[optB88-vdW] ordered Ta0.5Nb0.5W2.5Mo0.5 (R3m), W_Ta×, 32-site supercell: electronic DOS in a window of about ±0.4 eV centered on the Fermi energy = 0.445 states/eV per atom
[DFT (r2SCAN)] InGaNAs (P3m1), neutral In-on-Ga antisite, 36-atom cell: electronic DOS in a window of about ±0.4 eV centered on the Fermi energy = 0.265 states/eV per atom
[vdW-DF] cubic perovskite SrNbO3 (Pm-3m): electronic DOS in a window of about ±0.4 eV centered on the Fermi energy = 0.240 states/eV per atom
[DFT (LDA)] Pt2Pd2Al3Zn (Fmm2): electronic DOS in a window of about ±0.4 eV centered on the Fermi energy = 0.363 states/eV per atom
[DFT-PBE] Ag5Pb2O6 (P-31m), Al_Pb, 25% Al substitution: electronic DOS in a window of about ±0.4 eV centered on the Fermi energy = 0.083 states/eV per atom
[DFT (r2SCAN)] Al3Sn (I4/mmm): electronic DOS in a window of about ±0.4 eV centered on the Fermi energy = 0.445 states/eV per atom
[PBE+rVV10L] IrRhAl4 (I4/mmm), Zn substituting for Rh, 1 in 4: electronic DOS in a window of about ±0.4 eV centered on the Fermi energy = 0.320 states/eV per atom
[DFT (r2SCAN)] Ta5NbC3 (Cm), vanadium at the Ta position (site 1 of 5), 10% V substitution: electronic DOS in a window of about ±0.4 eV centered on the Fermi energy = 0.289 states/eV per atom
[PW91] ordered MnSb0.5As0.5 (P-6m2): electronic DOS in a window of about ±0.4 eV centered on the Fermi energy = 0.672 states/eV per atom, electron spin polarization in an energy window around EF = -15.56 %, maximum local spin moment = 2.945 μ_B
[vdW-DF] Ti2HfCN2 (P-3m1), Bi_Hf, sublattice concentration 1/4: electronic DOS in a window of about ±0.4 eV centered on the Fermi energy = 0.294 states/eV per atom
[PW91] ordered Hf0.2Zr0.8N (I4/m), Cl_N (next to 2 Hf and 4 Zr), sublattice concentration 1/20: electronic DOS in a window of about ±0.4 eV centered on the Fermi energy = 0.348 states/eV per atom
[DFT-PBE] AgPt (P4/mmm) (remark: doubtful): electronic DOS in a window of about ±0.4 eV centered on the Fermi energy = 0.666 states/eV per atom